{"compound": "CaHgSn", "space_group": "P63/mmc", "method": "r²SCAN", "optical absorption per unit volume of a small spherical particle in water between 400 and 700 nm [μm²/μm³]": 21, "optical absorption per unit volume of a small spherical particle in water between 700 and 1350 nm [μm²/μm³]": 3.3}
{"compound": "ScAg₂", "space_group": "I4/mmm, #139", "method": "r²SCAN", "optical absorption per unit volume of a small spherical particle in water between 400 and 700 nm [μm²/μm³]": 21, "optical absorption per unit volume of a small spherical particle in water between 700 and 1350 nm [μm²/μm³]": 6.7}
{"compound": "Hf4AlSi4", "space_group": "C2/m", "method": "r²SCAN", "optical absorption per unit volume of a small spherical particle in water between 400 and 700 nm [μm²/μm³]": 12, "optical absorption per unit volume of a small spherical particle in water between 700 and 1350 nm [μm²/μm³]": 4.7}
{"compound": "CaZr₂Zn₆", "space_group": "P6/mmm, #191", "method": "r²SCAN", "optical absorption per unit volume of a small spherical particle in water between 400 and 700 nm [μm²/μm³]": 22, "optical absorption per unit volume of a small spherical particle in water between 700 and 1350 nm [μm²/μm³]": 5.4}
{"compound": "SrAu₆Si₂", "space_group": "P4/mmm, #123", "method": "r²SCAN", "optical absorption per unit volume of a small spherical particle in water between 400 and 700 nm [μm²/μm³]": 18, "optical absorption per unit volume of a small spherical particle in water between 700 and 1350 nm [μm²/μm³]": 5.1}
{"compound": "ZrNb₄Mo", "space_group": "C2/m, #12", "method": "r²SCAN", "optical absorption per unit volume of a small spherical particle in water between 400 and 700 nm [μm²/μm³]": 12, "optical absorption per unit volume of a small spherical particle in water between 700 and 1350 nm [μm²/μm³]": 3.8}
{"compound": "La₃RhC₄", "space_group": "C2/m, #12", "method": "r²SCAN", "optical absorption per unit volume of a small spherical particle in water between 400 and 700 nm [μm²/μm³]": 22, "optical absorption per unit volume of a small spherical particle in water between 700 and 1350 nm [μm²/μm³]": 6.6}
{"compound": "Hf₄AlSnN₂", "space_group": "P6̄m2, #187", "method": "r²SCAN", "optical absorption per unit volume of a small spherical particle in water between 400 and 700 nm [μm²/μm³]": 13, "optical absorption per unit volume of a small spherical particle in water between 700 and 1350 nm [μm²/μm³]": 5.7}
{"compound": "Sr₂GaBr", "space_group": "P2₁/m, #11", "method": "r2SCAN+rVV10", "optical absorption per unit volume of a small spherical particle in water between 400 and 700 nm [μm²/μm³]": 27, "optical absorption per unit volume of a small spherical particle in water between 700 and 1350 nm [μm²/μm³]": 6.3}
{"compound": "MnFeN2", "space_group": "I-42d", "method": "r²SCAN", "optical absorption per unit volume of a small spherical particle in water between 400 and 700 nm [μm²/μm³]": 15, "optical absorption per unit volume of a small spherical particle in water between 700 and 1350 nm [μm²/μm³]": 7.7}
{"compound": "Sr₂LaAl₉", "space_group": "R3̄m, #166", "method": "r²SCAN", "optical absorption per unit volume of a small spherical particle in water between 400 and 700 nm [μm²/μm³]": 12, "optical absorption per unit volume of a small spherical particle in water between 700 and 1350 nm [μm²/μm³]": 3.6}
{"compound": "TiPd6Au2", "space_group": "Fmmm", "method": "r²SCAN", "optical absorption per unit volume of a small spherical particle in water between 400 and 700 nm [μm²/μm³]": 12, "optical absorption per unit volume of a small spherical particle in water between 700 and 1350 nm [μm²/μm³]": 3.7}